r²SCAN+rVV10 predicts that Ba$_{6}$PPt$_{2}$ (space group C2/m) has an avg. Bader vol. (Ba) of 47.4 Å3, an avg. Bader vol. (Pt) of 44.7 Å3 and an avg. Bader vol. (P) of 43.4 Å3.
r²SCAN+rVV10 gives C$_{8}$H$_{10}$O$_{3}$ (space group P$\bar{1}$) an avg. Bader vol. (C) of 9.1 Å3, an avg. Bader vol. (H) of 5.9 Å3 and an avg. Bader vol. (O) of 15.9 Å3.
r²SCAN+U gives BaCu$_{2}$O$_{7}$SrTlY (space group Pm) an avg. Bader vol. (Tl) of 19.1 Å3, an avg. Bader vol. (Ba) of 22.0 Å3, an avg. Bader vol. (Sr) of 16.5 Å3, an avg. Bader vol. (Y) of 11.8 Å3, an avg. Bader vol. (Cu) of 9.7 Å3 and an avg. Bader vol. (O) of 13.1 Å3.
r²SCAN+U gives BeF$_{5}$Fe (space group Pnma) an avg. Bader vol. (Be) of 1.3 Å3, an avg. Bader vol. (Fe) of 7.1 Å3 and an avg. Bader vol. (F) of 15.6 Å3.
r²SCAN+rVV10 gives CaLa$_{2}$Te$_{4}$ (space group P2/m) an avg. Bader vol. (Ca) of 15.1 Å3, an avg. Bader vol. (La) of 23.5 Å3 and an avg. Bader vol. (Te) of 50.1 Å3.
r²SCAN+rVV10 gives Se$_{9}$Ta$_{2}$ (space group P$\bar{1}$) an avg. Bader vol. (Ta) of 13.1 Å3 and an avg. Bader vol. (Se) of 28.4 Å3.
r2SCAN gives CeRh2Ge2 (space group I4/mmm) an avg. Bader vol. (Ce) of 20.3 Å3, an avg. Bader vol. (Rh) of 18.6 Å3 and an avg. Bader vol. (Ge) of 16.8 Å3.
r2SCAN gives AgPd (space group I4$_{1}$/amd) an avg. Bader vol. (Pd) of 16.4 Å3 and an avg. Bader vol. (Ag) of 15.6 Å3.